First-principles data

## Ca$_5$TeSe$_4$ in R-3m, #166
r2SCAN+rVV10 results
formation energy from the elements: -2.24 eV atom⁻¹

## Bi$_3$AsO$_6$ in C2/m, #12
r2SCAN results
Wulff shape elongation: 1.17
particle flatness (Wulff model): 1.26
surface area fraction of the dominant form on the equilibrium crystal shape: 70 %
average surface energy of the equilibrium crystal shape: 0.15 J/m2
energy of formation of a 5 nm nanocrystal: -1.223 eV atom⁻¹
sphericity of the equilibrium crystal shape: 0.79

## SrCe$_2$O$_4$ in R-3m, #166
r2SCAN results
total magnetic moment per atom: 0.00 μB per atom

## Cs$_2$GeCl$_4$(001) surface in C2/m, #12
r2SCAN+rVV10 results
surface energy: 0.22 J/m2

## KHf4Ta2Sb3S18 in C2/m
r2SCAN results
bulk modulus B$_0$: 18 GPa

## GaSi$_2$As in Pmn2$_1$, #31
r2SCAN results
formation energy from the elements: -0.18 eV atom⁻¹

## TiNb$_2$MoC$_4$ in P2$_1$/m, #11
r2SCAN results
calculated density: 7.29 g/cm³
decomposition energy ΔE$_d$ (compound minus competing phases): 71 meV/atom
cohesive energy per atom: 7.27 eV atom⁻¹
density of states at the Fermi level: 0.34 per eV per atom

## MgBeInAsTe$_2$ in P6$_3$mc, #186
r2SCAN+rVV10 results
calculated density: 4.80 g/cm³
decomposition energy ΔE$_d$ (compound minus competing phases): 54 meV/atom
cohesive energy per atom: 3.30 eV atom⁻¹